Calculated properties

DFT (r2SCAN) predicts that an O atom (bonded to 2 In, 1 Ga and 1 Zn; 2.94 Å from the defect) at an O vacancy holding two H (charge +2; as one H on metal and a hydroxyl; the missing O was bonded to 2 In and 2 Zn; nearest metals In at 1.9 Å, In at 2.1 Å, Zn at 2.4 Å, Zn at 3.1 Å and Ga at 3.6 Å) in a-InGaZnO₄ (low density, 5.53 g/cc) (remark: not checked against measurements; a learned potential made the glass; without the cell's charged background, about 0.2 eV higher per unit of positive charge; with the core hole its sign may differ) has an initial-state O 1s binding-energy shift (relative to its element's mean in the defect-free film) of 0.75 eV and an initial-state O 1s binding-energy shift (relative to the same atom without the defect) of 0.35 eV.